Calculated properties

Compound; Case; Theory; Remark; Result
O vacancy with added F near the interface of HfO2/SiO2 on Si0.75Ge0.25(001) strained to Si; 0.1 Å from SiO2/Si0.75Ge0.25 interface 1 on the upper (001) face of Si0.75Ge0.25, within the amorphous SiO2; TASK; "one site in one model; the same calculation in HSE06 missed its lab check"; +1/-1 trap level above the Si0.75Ge0.25 valence band edge 0.20 eV
vacant Ge site near the interface between a SiO2 layer and the underlying Si0.75Ge0.25(001) held at the in-plane lattice constant of Si; at a depth of 0.5 Å in the Si0.75Ge0.25 from interface 1, with 1 Ge + 3 Si as nearest neighbors; DFT-HSE06; "one site in one model; one charge is only metastable; includes a wider rearrangement of the stack; this method missed its lab check"; "0/-1 trap level above the Si0.75Ge0.25 valence band edge 1.60 eV; depth of the (0/-1) level below the Si0.75Ge0.25 conduction band minimum -0.69 eV; 0/-1 trap level above the valence band edge of amorphous SiO2 5.35 eV; separation between the amorphous SiO2 conduction-band edge and the 0/-1 trap level, EC − Et 2.12 eV"
Si vacancy near the pseudomorphic Si0.75Ge0.25/Si(001) interface; 3.4 Å into Si from interface 1, 4-fold Si-coordinated site; DFT-r2SCAN; "one site in one model; one charge is only metastable; a nearby site is lower; a lower state of another sort isn't counted; the same calculation in HSE06 missed its lab check"; +1/0 trap level above the Si0.75Ge0.25 valence band edge -0.16 eV